crystal & symmetry & expt. & method & remark & formation energy [eV/atom] \\
\hline
Mo$_{6}$SbSe$_{8}$ & R$\bar{3}$ & - & r2SCAN & doubtful: it includes the strain energy of another functional's geometry & -0.50 \\
DyFePd & Pnma & - & PBE & - & -0.32 \\
ZnSc$_{2}$O$_{4}$ spinel & - & - & revPBE & doubtful: it includes the strain energy of another functional's geometry & -2.74 \\
Pt$_{2}$Si$_{3}$ & P$\bar{3}$m1 & - & SevenNet-l3i5 (machine-learned potential) & - & -0.45 \\
CsInZr$_{2}$O$_{6}$ & P4/mmm & - & r2SCAN & doubtful: it includes the strain energy of another functional's geometry & -2.62 \\
Sr$_{2}$In$_{2}$GaPb & P3m1 & - & r2SCAN & doubtful: it includes the strain energy of another functional's geometry & -0.53 \\
SrCO3 & Pnma & formation enthalpy -1235 kJ/mol, or -2.56 eV/atom & PBEsol+D3 & doubtful: it includes the strain energy of another functional's geometry & -2.38 \\
WMoSeTe3 & P3m1 & - & vdW-DF-cx & doubtful: it includes the strain energy of another functional's geometry & -0.19 \\
NaH$_{2}$As$_{3}$O$_{9}$ & P$\bar{1}$ & - & SevenNet-l3i5 (machine-learned potential) & - & -1.23 \\
In2AlBi3 & P3m1 & - & PET-MAD-S 1.6 (machine-learned potential) & - & -0.05 \\
Pt$_{2}$Re$_{2}$SeTe$_{7}$ & P3m1 & - & rVV10 & - & 0.09 \\
InBNSb & Cm & - & PET-MAD-S 1.6 (machine-learned potential) & doubtful: it includes the strain energy of another functional's geometry & 0.17 \\
Pb$_{2}$ZrHfO$_{6}$ & P4mm & - & LDA & - & -2.90 \\
Re2Se3Te & P3m1 & - & PET-OMat-S (machine-learned potential) & doubtful: it includes the strain energy of another functional's geometry & 0.00 \\
Pb5ZnS4Se2 & C2/m & - & rSCAN & doubtful: it includes the strain energy of another functional's geometry & -0.62 \\
MgCoO$_{2}$ & P3m1 & - & PBEsol & not the ground state & -1.65 \\
PbRuP$_{2}$ & R3m & - & PET-OMat-S (machine-learned potential) & - & 0.05 \\
MgGeZnO$_{3}$ & P3m1 & - & PBEsol & - & -1.54 \\
CsBiNb2O7 & P4/mmm & - & SCAN & doubtful: it includes the strain energy of another functional's geometry & -2.46 \\
BiNbTe4 & P-6m2 & - & PBE+D3(BJ) & - & -0.15 \\
ZnSe & Fm-3m & ZnSe (F-43m): formation enthalpy -163 kJ/mol (298 K) & rSCAN & doubtful: it includes the strain energy of another functional's geometry & -0.50 \\
W2Mn2CS & Pmn21 & - & PBE & doubtful & 0.02 \\
Mn2PCl & P-6m2 & - & MACE-MPA-0 (machine-learned potential) & - & -0.40 \\
Ni$_{2}$AgCuSn$_{4}$ & P2/m & - & PBE & doubtful: it includes the strain energy of another functional's geometry & -0.11 \\